formula; symmetry; theory; result
KWTeO6; P-31c; r2SCAN meta-GGA; "nearest-neighbour bond length d(W–O) 1.94 Å; nearest-neighbour bond length d(Te–O) 2.01 Å; nearest-neighbour bond length d(K–O) 2.81 Å"
C22H24N4O10; P-1; r²SCAN+rVV10; "nearest-neighbour bond length d(H–O) 0.99 Å; nearest-neighbour bond length d(C–H) 1.08 Å; nearest-neighbour bond length d(C–O) 1.22 Å; smallest nitrogen–nitrogen separation d_min 1.26 Å; nearest-neighbour bond length d(C–N) 1.32 Å; smallest carbon–carbon separation d_min 1.39 Å"